First-principles data

DFT (r2SCAN) gives TaCoOs (P63/mmc) a largest atomic magnetic moment of 0.52 μB, a saturation magnetisation μ_0M_s of 0.00 T, a modulus of the electron spin polarization P(EF) of 0.0 % and an energy by which FM order is favored over the best competing order of -10 meV per magnetic atom.
r²SCAN+rVV10 gives FeCsTe2 (C2/m) a largest atomic magnetic moment of 3.33 μB and a saturation magnetisation μ_0M_s of 0.00 T.
DFT (PBE) predicts that Rb2MnVCl6 (Fm-3m) has a largest atomic magnetic moment of 4.31 μB, a saturation magnetisation μ_0M_s of 0.09 T and an energy by which FM order is favored over the best competing order of -17 meV per magnetic atom.
DFT (r2SCAN) gives CsCl-type CuZr a largest atomic magnetic moment of 0.41 μB, a saturation magnetisation μ_0M_s of 0.26 T and a modulus of the electron spin polarization P(EF) of 3 %.